DFT results

Mo(100) (A2, bcc) with a thin melt-quenched SiC cap, layer loading 44 atoms per square nanometre, mean of 2 model structures, 159 Å² cell in plane / r2SCAN (remark: a learned potential made the layer; the bare face reconstructs in this cell) / d_Mo-C (mean, added atom–substrate bonds) 2.24 angstrom / d_Mo-Si (mean, added atom–substrate bonds) 2.69 angstrom
excess Mo atom in non-crystalline Nb2O5, charge state q = +1, electron chemical potential at midgap, average over the cells' most stable sites / HSE06 on r²SCAN geometries (remark: not checked against measurements; a learned potential made the glass) / solution energy with a gas-phase Mo atom as reference -5.92 eV